r²SCAN gives full-Heusler TiFe2Si a density of 6.93 g/cm³, an energy above competing phases of -37 meV/atom and a cohesive energy of 5.20 eV/atom.